With HSE06 on r2SCAN geometries, we obtain for an O atom (bonded to 2 In and 2 Ga; 3.37 Å from the defect) at interstitial H (charge +1; as a hydroxyl; nearest metals Ga at 2.5 Å, Zn at 2.7 Å, Zn at 2.7 Å, In at 2.8 Å and Zn at 2.8 Å) in melt-quenched amorphous InGaZnO4 (quench rate 3 K/ps) (remark: such values missed their lab check; a learned potential made the glass) a quadrupole coupling C_Q of ¹⁷O of -1.96 MHz.

Calculations on an O atom (bonded to 3 In; 3.08 Å from the defect) at interstitial H (charge -1; as a hydroxyl; nearest metals Zn at 2.5 Å, Zn at 2.6 Å, Ga at 2.7 Å, In at 2.8 Å and Ga at 3.0 Å) in amorphous In-Ga-Zn oxide (In:Ga:Zn = 2:1:1) with HSE06 on r2SCAN geometries (remark: such values missed their lab check; a learned potential made the glass; the structure isn't a minimum in HSE06; metals trap two of the electrons, and in HSE06 such forms are almost never as stable as charge +1; includes a lasting rearrangement of the glass; the sign means little, as η is near 1) yield a quadrupole coupling C_Q of ¹⁷O of 4.20 MHz.